First-principles data

ordered TaAs0.5P0.5 [P-6m2, #187]; GGA-PBE; D(E) averaged from about 0.2 eV below to about 0.2 eV above EF: 0.164 states/eV per atom; G_VRH: 116.3 GPa; polycrystalline Young's modulus (Hill): 289.0 GPa; C11: 268.4 GPa; C12: 107.2 GPa; C13: 147.1 GPa
Hf2NbN3 [Immm, #71], (001) surface plane, 14.2 Å film; GGA-PBE; D(E) averaged from about 0.2 eV below to about 0.2 eV above EF: 0.438 states/eV per atom
NbW2 [Cmmm, #65], (010) surface plane, 6.8 Å film; GGA-PBE; D(E) averaged from about 0.2 eV below to about 0.2 eV above EF: 0.934 states/eV per atom
CoPtNi [P4/nmm, #129], (100) surface plane, 5.3 Å film; GGA-PBEsol (remark: doubtful); D(E) averaged from about 0.2 eV below to about 0.2 eV above EF: 1.447 states/eV per atom; spin polarization ratio near the Fermi energy: -66.50 %; maximum spin magnetic moment on a single atom: 1.867 μB